Simulation summary

* Nb2SeO6 in Immm, No. 71: r2SCAN+rVV10 D_calc 3.97 g/cm³, formation energy with respect to competing phases 313 meV/atom, atomization energy per atom 5.80 eV per atom
* In2C in P-3m1: r2SCAN D_calc 7.52 g/cm³, formation energy with respect to competing phases 775 meV/atom, atomization energy per atom 3.36 eV per atom, density of states at the Fermi energy 0.30 per eV per atom
* Cu3ScO3 in P-1: r2SCAN D_calc 5.22 g/cm³, formation energy with respect to competing phases 66 meV/atom, atomization energy per atom 5.10 eV per atom
* K3RuNb2O6(BO3)2 in Ima2: r2SCAN D_calc 3.99 g/cm³, formation energy with respect to competing phases 23 meV/atom, atomization energy per atom 5.80 eV per atom
* NiPd6Sb in P4/nmm: r2SCAN D_calc 11.30 g/cm³, formation energy with respect to competing phases 42 meV/atom, atomization energy per atom 4.17 eV per atom, density of states at the Fermi energy 0.60 per eV per atom
* WSb2F in P-3: r2SCAN+rVV10 D_calc 8.36 g/cm³, formation energy with respect to competing phases 107 meV/atom, atomization energy per atom 4.46 eV per atom, density of states at the Fermi energy 0.38 per eV per atom
* Na2TeI6 in P-31c: r2SCAN+rVV10 D_calc 4.49 g/cm³, formation energy with respect to competing phases -4 meV/atom, atomization energy per atom 2.23 eV per atom
* La2AlCr2N5 in Cmcm, No. 63: r2SCAN D_calc 6.12 g/cm³, formation energy with respect to competing phases 170 meV/atom, atomization energy per atom 5.36 eV per atom, density of states at the Fermi energy 0.32 per eV per atom
* NbF in P-1, No. 2: r2SCAN D_calc 6.22 g/cm³, formation energy with respect to competing phases 90 meV/atom, atomization energy per atom 5.68 eV per atom, density of states at the Fermi energy 0.35 per eV per atom
* Ti2Ta5Mn in Pn-3m, No. 224: r2SCAN D_calc 12.71 g/cm³, formation energy with respect to competing phases 86 meV/atom, atomization energy per atom 6.50 eV per atom, density of states at the Fermi energy 1.03 per eV per atom
* Rb2CaMn4P4 in I4/mmm, No. 139: r2SCAN+rVV10 D_calc 3.96 g/cm³, formation energy with respect to competing phases 53 meV/atom, atomization energy per atom 3.66 eV per atom
* ZrTa2Ge3 in Pbcm, No. 57: r2SCAN D_calc 10.71 g/cm³, formation energy with respect to competing phases 76 meV/atom, atomization energy per atom 6.03 eV per atom, density of states at the Fermi energy 0.32 per eV per atom